Simulation summary

Cu2ClBr (P3m1) by SevenNet-l3i5 (machine-learned potential) → lowest optical phonon at the zone centre (negative if imaginary) 32.91 cm⁻¹